Simulation summary

| crystal | space group | method | result |
|---|---|---|---|
| Bi2Sn2S5 | P-3m1 | r2SCAN+rVV10 | mean Bader charge (Bi) 1.30 e; mean Bader charge (Sn) 1.08 e; mean Bader charge (S) -0.95 e |
| Th3Al2C2 | I4/mmm | r2SCAN | mean Bader charge (Th) 1.64 e; mean Bader charge (Al) -0.14 e; mean Bader charge (C) -2.33 e |
| Ba$_{2}$Fe$_{3}$O$_{8}$ | P$\bar{1}$ | r2SCAN+U | mean Bader charge (Ba) 1.64 e; mean Bader charge (Fe) 1.90 e; mean Bader charge (O) -1.12 e |
| Sc3SnSe2 | Immm | r2SCAN | mean Bader charge (Sc) 1.58 e; mean Bader charge (Sn) -1.75 e; mean Bader charge (Se) -1.50 e |